Calculated properties

TiMoNiAu (space group P4mm) by PBEsol => average volume per atom 14.6 Å³/atom
Cu3Sc3SiSe8 (space group P-4) by HSE06 => average volume per atom 25.1 Å³/atom